First-principles data

Crystal & Symmetry & Case & Theory & Remark & Result \\
\hline
GaN (gallium nitride) & - & Fe_Ga-P_N associate, lowest-energy configuration for each charge state & DFT-HSE06 & not checked against measurements & V_rel (q = 0) 14.7 Å^3; strain derivative of the formation energy in charge state 0 under tensile biaxial strain in the (001) plane -300 meV/%; strain coefficient of the formation energy for uniaxial stress along [100], tension positive, charge state q = 0 -102 meV/% \\
HfSiO4 & I41/amd & P on Si's site next to Y on Hf's site, in its lowest form at each charge & DFT-r2SCAN & not checked against measurements & defect relaxation volume in charge state -2 at E_F = E_VBM 14.3 Å^3; V_rel (q = -2, E_F = CBM) 6.3 Å^3; dE_f/dε_∥ ((001) biaxial strain, tension positive, charge state -2, E_F = E_VBM) -199 meV/%; dE_f/dε for uniaxial stress ∥ [100] (ε > 0 in tension, q = -2, E_F = E_VBM, min. over orientations) -97 meV/%; formation energy change per unit tensile strain under [100] uniaxial stress, highest value over orientations, q = -2, E_F at the valence band maximum -91 meV/% \\
Si (silicon) & - & Sb_Si-N_i associate, lowest-energy configuration for each charge state & DD-r2SCAN & - & V_rel (q = 0) 18.9 Å^3; lowest (most negative or least positive) strain derivative of the formation energy among defect orientations, (001) biaxial tension, q = 0 -176 meV/%; upper bound over defect orientations of the formation energy change per unit tensile biaxial strain in the (001) plane, defect charge 0 -91 meV/%; rate of change of the formation energy with uniaxial-stress tensile strain along [110], q = 0, lowest value over orientations -122 meV/%; rate of change of the formation energy with uniaxial-stress tensile strain along [110], q = 0, highest value over orientations -17 meV/% \\
ZnO (zinc oxide) & - & Br_O center, lowest-energy configuration for each charge state & DFT-HSE06 & not checked against measurements & defect relaxation volume in charge state +1 at E_F = E_VBM 17.8 Å^3; V_rel (q = +1, E_F = CBM) 20.4 Å^3; dE_f/dε_∥ ((001) biaxial strain, tension positive, charge state +1, E_F = E_VBM) -181 meV/%; strain derivative of the defect formation energy under uniaxial tension along [100], charge state +1, Fermi level at the VBM -51 meV/% \\
Ge (germanium) & - & P_Ge-Sb_Ge associate, lowest-energy configuration for each charge state & DFT-HSE06 & the pair may not be bound & defect relaxation volume in charge state +2 at E_F = E_VBM 10.3 Å^3; V_rel (q = +2, E_F = CBM) 26.6 Å^3; dE_f/dε_∥ ((001) biaxial strain, tension positive, charge state +2, E_F = E_VBM) -61 meV/%; strain derivative of the defect formation energy under uniaxial tension along [110], charge state +2, Fermi level at the VBM -30 meV/% \\
cubic scandium oxide & - & Zn_Sc-V_Sc associate, in the energetically most favorable arrangement on its migration route & DFT-HSE06 & the pair may not be bound; a rival form or path lies close; not checked against measurements & defect relaxation volume in charge state -4 at E_F = E_VBM 13.0 Å^3; V_rel (q = -4, E_F = CBM) 7.8 Å^3 \\
monoclinic hafnium oxide & P2_1/c & C_O-W_Hf associate, lowest-energy configuration for each charge state & DD-r2SCAN & not checked against measurements & V_rel (q = 0) -0.3 Å^3; strain derivative of the formation energy in charge state 0 under tensile biaxial strain in the (001) plane 27 meV/%; strain coefficient of the formation energy for uniaxial stress along [100], tension positive, charge state q = 0 6 meV/% \\
cubic boron nitride & - & S_N-V_B associate, lowest-energy configuration for each charge state & DD-r2SCAN & not checked against measurements & defect relaxation volume in charge state -1 at E_F = E_VBM 6.3 Å^3; V_rel (q = -1, E_F = CBM) 5.7 Å^3; dE_f/dε_∥ ((001) biaxial strain, tension positive, charge state -1, E_F = E_VBM) -254 meV/%; dE_f/dε for uniaxial stress ∥ [110] (ε > 0 in tension, q = -1, E_F = E_VBM, min. over orientations) -232 meV/%; formation energy change per unit tensile strain under [110] uniaxial stress, highest value over orientations, q = -1, E_F at the valence band maximum -25 meV/% \\
GaP (gallium phosphide) & - & Si_Ga-Te_P associate, lowest-energy configuration for each charge state & DFT-HSE06 & the pair may not be bound; not checked against measurements & defect relaxation volume in charge state +2 at E_F = E_VBM 14.7 Å^3; V_rel (q = +2, E_F = CBM) 8.2 Å^3; dE_f/dε_∥ ((001) biaxial strain, tension positive, charge state +2, E_F = E_VBM) -92 meV/%; dE_f/dε for uniaxial stress ∥ [110] (ε > 0 in tension, q = +2, E_F = E_VBM, min. over orientations) -49 meV/%; formation energy change per unit tensile strain under [110] uniaxial stress, highest value over orientations, q = +2, E_F at the valence band maximum -41 meV/% \\
4H-silicon carbide & - & N_C-S_C associate, lowest-energy configuration for each charge state & DD-r2SCAN & not checked against measurements & V_rel (q = 0) 9.7 Å^3; strain derivative of the formation energy in charge state 0 under tensile biaxial strain in the (001) plane -316 meV/%; rate of change of the formation energy with uniaxial-stress tensile strain along [100], q = 0, lowest value over orientations -151 meV/%; rate of change of the formation energy with uniaxial-stress tensile strain along [100], q = 0, highest value over orientations -77 meV/% \\
AlN (aluminum nitride) & - & Zn_Al-Zr_Al associate, lowest-energy configuration for each charge state & DFT-r2SCAN & not checked against measurements & V_rel (q = 0) 11.9 Å^3; strain derivative of the formation energy in charge state 0 under tensile biaxial strain in the (001) plane -288 meV/%; rate of change of the formation energy with uniaxial-stress tensile strain along [100], q = 0, lowest value over orientations -104 meV/%; rate of change of the formation energy with uniaxial-stress tensile strain along [100], q = 0, highest value over orientations -100 meV/% \\
m-zirconia & - & Ge_Zr-N_O associate, lowest-energy configuration for each charge state & DFT-r2SCAN & not checked against measurements & defect relaxation volume in charge state +1 at E_F = E_VBM -0.2 Å^3; V_rel (q = +1, E_F = CBM) -0.1 Å^3; dE_f/dε_∥ ((001) biaxial strain, tension positive, charge state +1, E_F = E_VBM) 86 meV/%; strain derivative of the defect formation energy under uniaxial tension along [100], charge state +1, Fermi level at the VBM 24 meV/% \\
GaAs (gallium arsenide) & - & Cd_Ga center, lowest-energy configuration for each charge state & DFT-r2SCAN & - & defect relaxation volume in charge state -1 at E_F = E_VBM 9.4 Å^3; V_rel (q = -1, E_F = CBM) -8.3 Å^3; dE_f/dε_∥ ((001) biaxial strain, tension positive, charge state -1, E_F = E_VBM) -49 meV/%; strain derivative of the defect formation energy under uniaxial tension along [110], charge state -1, Fermi level at the VBM -24 meV/% \\
α-alumina & - & Ca_Al-Ge_Al associate, lowest-energy configuration for each charge state & DFT-r2SCAN & not checked against measurements & defect relaxation volume in charge state +1 at E_F = E_VBM 13.7 Å^3; V_rel (q = +1, E_F = CBM) 21.6 Å^3 \\
Au (gold) & Fm-3m & Be solute atom at an Au lattice site, coherent TB on (111), & r2SCAN (VASP) & - & relaxation volume far from the fault -4.0 Å^3 \\
argutite (germanium dioxide) & - & Os_Ge center, lowest-energy configuration for each charge state & DFT-HSE06 & not checked against measurements & defect relaxation volume in charge state +2 at E_F = E_VBM 4.8 Å^3; V_rel (q = +2, E_F = CBM) 21.7 Å^3; dE_f/dε_∥ ((001) biaxial strain, tension positive, charge state +2, E_F = E_VBM) -24 meV/%; strain derivative of the defect formation energy under uniaxial tension along [100], charge state +2, Fermi level at the VBM -7 meV/% \\